Computed values

According to transition-state theory on HSE06-D3(BJ)//r2SCAN+rVV10 with a ωB97M-V cluster correction, the reaction O-WCl4* + BH3 → O-WHCl3* + BH2Cl (ligand swap with a co-reactant; following O-H* + WCl5 → O-WCl4* + HCl; the grafted W is bonded to one O and one OH of the surface) on α-cristobalite SiO2(101) with 4.9 single silanols per nm² (1.63 nm² cell) (remark: not checked against measurements; a lower path may exist; the products lie above the transition state) has a log10 of the rate coefficient in s⁻¹ for crossing the barrier out of the adsorbed state at 100 °C of 6.8, a log10 of the rate coefficient in s⁻¹ for crossing the barrier out of the adsorbed state at 200 °C of 8.4, a log10 of the rate coefficient in s⁻¹ for crossing the barrier out of the adsorbed state at 300 °C of 9.5 and a log10 of the rate coefficient in s⁻¹ for crossing the barrier out of the adsorbed state at 400 °C of 10.2.